Simulation summary

## NH2-terminated α-cristobalite SiO2(101) at 4.9 NH2 nm⁻², etch step (*O)SiF3 + Cl2(g) → *OCl + SiClF3(g) (Cl2 breaking the last Si-O back bond; once the site has reacted with 2 HF), 1.63 nm² surface cell
r2SCAN+rVV10 results
remark: not checked against measurements; the surface is metastable, as it has a lower form
binding energy of the reactant to the surface (negative if bound): -0.55 eV
energy of reaction for infinitely separated reactants and products: 1.52 eV
energy change on forming the adsorbed products from the separated reactants: 1.16 eV
energy required to desorb the volatile reaction product: 0.37 eV